HSE06 hybrid DFT gives an ultrathin sheet of bismuth telluroiodide (remark: doubtful) an ionization potential of 6.0 eV. PBE+D4 gives an ultrathin sheet of indium monotelluride (lattice fixed to that of InSe) an ionization potential of 4.8 eV.